Compound  Space group  Functional  Result
Ag$_{2}$NiI$_{4}$  Fmm2  r²SCAN+U+rVV10 shifted to the HSE06 gap  theoretical absorption edge offset above E$_{g}$ 0.19 eV; photon energy hν at the 10 per micron onset of direct absorption 2.32 eV; linear absorption coefficient (direct transitions, 589 nm) 0.83 per μm; limiting efficiency of a 0.5-micrometre-thick solar cell based on the direct absorption spectrum 18.4 %
LiAg2PS4  I-4  HSE06 hybrid DFT  theoretical lowest direct bandgap 3.24 eV; theoretical E$_{g}$^SOC 2.85 eV
Ho$_{3}$Pt$_{2}$Ga$_{9}$  Immm  r2SCAN meta-GGA  CIELAB lightness L* 80; CIELAB a* 1; colour coordinate b* 0.00; C* 1
Mg3Ni2Pd  P4/mmm  r2SCAN meta-GGA  absorption cross section per particle volume (C$_{abs}$/V) for a small sphere immersed in water, 400 to 700 nm 23 μm²/μm³; absorption cross section per particle volume (C$_{abs}$/V) for a small sphere immersed in water, 700 to 1350 nm 4.9 μm²/μm³